Calculations on an In atom (bonded to 6 O and 1 H; to 6 O without the defect; 1.89 Å from the defect) at an O vacancy holding one H (charge -1; as H on metal; the missing O was bonded to 2 In and 1 Ga; nearest metals Ga at 1.9 Å, In at 2.1 Å, In at 2.3 Å, In at 3.2 Å and Ga at 3.3 Å) in amorphous ternary oxide containing indium and gallium in a mole ratio of 2 to 1 with HSE06 on r²SCAN geometries (remark: such values missed their lab check, which had only other elements; a learned potential made the glass; metals trap two of the electrons, and in HSE06 such forms are almost never as stable as charge +1) yield a quadrupole coupling C_Q of ¹¹⁵In of 191 MHz.

With RPBE on r²SCAN geometries, we obtain for zirconium diffusion via vacancies in CMo (P-6m2, #187) (substitutional on the Mo site, paired with V_Mo) (remark: not checked against measurements) a solute-vacancy binding energy (positive if they attract) of 0.48 eV.